With rev-vdW-DF2, we obtain for the reaction N2O* → N2* + O* on Ru(0001) precovered with 1.3 cod per nm² (1.59 nm² cell, cod: 1,5-cyclooctadiene) a N-O distance in the transition state (breaking bond) of 1.68 Å, a magnitude of the transition state's imaginary frequency (rigid slab) of 437 cm-1, a net Bader charge on the adsorbate in the transition state of -1.32 e and a zero-point correction to the forward barrier of -0.03 eV.

With rev-vdW-DF2, we obtain for the reaction NO* → N* + O* on Si/Ti-terminated Ti5Si3(0001) (remark: the program warned about an electronic state) a N-O distance in the transition state (breaking bond) of 1.68 Å, a magnitude of the transition state's imaginary frequency (rigid slab) of 519 cm-1, a net Bader charge on the adsorbate in the transition state of -1.69 e and a zero-point correction to the forward barrier of -0.04 eV.